Ca2AlNbO6 (Fm-3m) by GGA-PBEsol → bulk modulus K 185 GPa
NiAg7 (Fm-3m) by PET-OMat-S (machine-learned potential) → bulk modulus K 99 GPa
ZnSnF6 (R-3), -1.5% biaxial strain in the (0001) plane by HSE06 → calculated VBM–CBM gap 6.4 eV
SiF3 (Fm-3m) by rSCAN (remark: doubtful: it includes the strain energy of another functional's geometry) → formation energy from the elements -2.7 eV per atom
FePd7 (Fm-3m) by MACE-MPA-0 (machine-learned potential) → formation energy from the elements 0.0 eV per atom
SrPtSn2Si (I4mm) by HSE06 → stiffness matrix element C33 131.9 GPa, stiffness matrix element C44 43.30 GPa, Poisson's ratio from the Hill-averaged bulk and shear moduli 0.284, longitudinal wave velocity of the polycrystalline aggregate 4.117 km s⁻¹, S-wave velocity of the polycrystalline material 2.261 km s⁻¹, Debye temperature ΘD from the average sound velocity 262.9 K
BaSrCa2P2O (I4mm) by MACE-MPA-0 (machine-learned potential) → G_VRH 33.00 GPa, Young's modulus (Voigt–Reuss–Hill average) 82.35 GPa, stiffness matrix element C11 101.9 GPa, stiffness matrix element C12 34.39 GPa, stiffness matrix element C13 27.79 GPa, stiffness matrix element C33 105.6 GPa
Sr3AsBi (Pmmn) by GGA-PBEsol (remark: without LO-TO splitting) → top zone-centre optical mode 162 cm^-1
Zn4SiGeO8 (F-43m) by r²SCAN → mh* (harmonic average over directions) 1.201 m_0
RbBa2O6At (R-3) by HISS → calculated Eg^dir 4.635 eV
ordered ZnSe0.4Te0.6 (I-4m2) by PBEsol+D3(BJ) → CBM effective mass 0.09 m_0
Cs2RbInI4 (P2/m) by CAM-B3LYP → calculated VBM–CBM gap 6.3 eV